Computed values

## Pt-Al compound Pt2Al3 (P-3m1, #164), Sc-on-Pt substitution (ScPt), substitution level 1/18
DFT-r2SCAN results
density of states within about 0.4 eV of the Fermi level: 0.214 states/eV per atom

## SrLa2P (Cm), neutral Sr vacancy, 36-atom cell, from the pure elements
SCAN+rVV10 results
remark: doubtful: it includes the strain energy of another functional's geometry
formation energy: 1.17 eV

## Ta-W compound Ta5W3 (P4/mmm, #123), Sc-on-Ta substitution (ScTa) (site 3 of 3), substitution level 1/20
DFT-r2SCAN results
lattice constant a: 3.250 Å
lattice constant c: 13.03 Å
mean distance from the doped site to its 14 nearest neighbours: 3.033 Å
change in volume per atom: 0.566 %

## Hf-Zr compound HfZr2 (Cmcm, #63), (001) slab, 5.1 Å thin film
DFT-PBEsol results
density of states within about 0.2 eV of the Fermi level: 1.541 states/eV per atom

## silver copper vanadium telluride Ag2CuVTe4 (P-42m, #111), Co-on-Cu substitution (Co_{Cu}), substitution level 1/4
DFT (LDA) results
net spin moment of the cell: 0.000 μB
largest spin moment on one atom: 0.000 μB

## NiMnSe2O8 (P-3m1, #164), neutral Se monovacancy (VSe), supercell size: 36 atoms
DD-RSH-CAM results
remark: not the ground state; doubtful: the result may have an error that comes from the set-up or the analysis
largest spin moment on one atom: 3.790 μB

## NiS6F2 (C2/m)
rVV10 results
remark: not the ground state
hole mass (harmonic mean over directions): 1.809 m_e
largest spin moment on one atom: 1.541 μB

## barium hafnium selenide BaHfSe3 (Cmcm, #63), (110) slab, 10.0 Å thin film
DFT-HSE06 results
electron affinity: 3.45 eV

## TaWMo2 (Imm2)
SevenNet-l3i5 (machine-learned potential) results
bulk modulus: 270 GPa

## hafnium titanium nitride HfTi5N5 (C2/m, #12), Zr-on-Ti substitution (ZrTi) (site 1 of 3), 20% Zr doping
DFT-r2SCAN results
lattice constant a: 9.835 Å
lattice constant b: 4.280 Å
lattice constant c: 6.194 Å
mean distance from the doped site to its 4 nearest neighbours: 2.242 Å
change in volume per atom: 4.351 %

## ordered Mg0.5Zn0.5S (Pmn2_1, #31), Cd-on-Zn substitution (CdZn), substitution level 1/16
DFT-HSE06 results
theoretical widest gap near the Fermi level: 3.862 eV
theoretical gap between filled and empty levels: 3.862 eV

## NbW3CN3 (P-6m2), Ta substituting for W, 1 in 9
DFT-r2SCAN results
density of states within about 0.4 eV of the Fermi level: 0.315 states/eV per atom